- Si: silicon with 1 B added and 3 Si removed, in charge state −2, structure d3dc83: PBEsol energy difference ΔE with respect to the starting configuration -1.34 eV